First-principles data

r2SCAN predicts that ZrB2 [P6/mmm] (AlB2-type crystal, [10-10] tensile test, cell otherwise free to relax) has an interatomic distance for the most elongated B–B neighbor pair under 10% tensile strain of 2.160 angstrom and an interatomic distance for the most elongated B–B neighbor pair under 12.5% tensile strain of 2.287 angstrom.